Calculated properties

At the DFT-PBEsol level, monoclinic MgHgZn$_2$Te$_3$Se (space group Cm) shows a calculated energy gap of 0.80 eV.

According to DFT-PBEsol, monoclinic Lu$_6$P$_3$TeSe$_2$ (space group C2/m) has a calculated energy gap of 0.00 eV.